Computed values

Q: What does ωB97M-V//ωB97X-D3(BJ) give for gaseous V(OMe)2⁺ (triplet, cation of: dimethoxovanadium) (remark: the singlet is spin-contaminated, so the true gap is probably about twice this)?
A: The S–T gap E_singlet − E_triplet (without ZPVE) is 0.43 eV.

Q: What does r2SCAN-D4//ωB97X-D3(BJ) give for gaseous MoO(OH)2 (name: dihydroxooxomolybdenum) (remark: the singlet is spin-contaminated, so the true gap may differ much; a ground state's spin is unsure)?
A: The S–T gap E_singlet − E_triplet (without ZPVE) is 0.10 eV.

Q: What does r2SCAN-D4//ωB97X-D3(BJ) give for gaseous PtOBr⁻ (triplet, anion of: bromooxoplatinum) (remark: the singlet is spin-contaminated, so the true gap is probably about twice this)?
A: The S–T gap E_singlet − E_triplet (without ZPVE) is 0.30 eV.

Q: What does PBE0-D3(BJ)//ωB97X-D3(BJ) give for gaseous MoOBr2 (name: dibromooxomolybdenum) (remark: the singlet is spin-contaminated, so the true gap is probably about twice this)?
A: The S–T gap E_singlet − E_triplet (without ZPVE) is 0.28 eV.

Task: estimate the ωB97M-V//ωB97X-D3(BJ) result for gaseous Ti(NEtMe)2 (name: bis(ethylmethylamido)titanium) (remark: the singlet is spin-contaminated, so the true gap is probably about twice this).
Answer: S–T gap E_singlet − E_triplet (without ZPVE) 0.27 eV

Task: estimate the ωB97M-V//ωB97X-D3(BJ) result for gaseous TiI2 (name: titanium diiodide) (remark: the singlet is spin-contaminated, so the true gap is probably about twice this).
Answer: S–T gap E_singlet − E_triplet (without ZPVE) 0.37 eV

Q: What does PBE0-D3(BJ)//ωB97X-D3(BJ) give for gaseous Nb(NH2)3 (name: triamidoniobium) (remark: the singlet is spin-contaminated, so the true gap may differ much)?
A: The S–T gap E_singlet − E_triplet (without ZPVE) is 0.26 eV.

Q: What does B2GP-PLYP-D3(BJ)//ωB97X-D3(BJ) give for gaseous TaH3 (name: tantalum trihydride) (remark: the singlet is spin-contaminated, so the true gap is probably about twice this)?
A: The S–T gap E_singlet − E_triplet (without ZPVE) is 0.21 eV.

Task: estimate the PBE0-D3(BJ)//ωB97X-D3(BJ) result for gaseous HfMe⁻ (triplet, anion of: methylhafnium) (remark: the singlet is spin-contaminated, so the true gap is probably about twice this; more diffuse functions might bind the anion more; the ion is at best metastable).
Answer: S–T gap E_singlet − E_triplet (without ZPVE) 0.15 eV

Q: What does B2GP-PLYP-D3(BJ)//ωB97X-D3(BJ) give for gaseous C2F3⁺ (triplet, cation of: trifluorovinyl radical) (remark: a ground state's spin is unsure)?
A: The S–T gap E_singlet − E_triplet (without ZPVE) is 0.18 eV.

Task: estimate the r2SCAN-D4//ωB97X-D3(BJ) result for gaseous PdOF⁺ (triplet, cation of: fluorooxopalladium) (remark: the singlet is spin-contaminated, so the true gap is probably about twice this).
Answer: S–T gap E_singlet − E_triplet (without ZPVE) 0.37 eV

Task: estimate the ωB97M-V//ωB97X-D3(BJ) result for gaseous MoH5⁺ (triplet, rearranged, cation of: molybdenum pentahydride) (remark: the singlet is spin-contaminated, so the true gap is probably about twice this).
Answer: S–T gap E_singlet − E_triplet (without ZPVE) 0.38 eV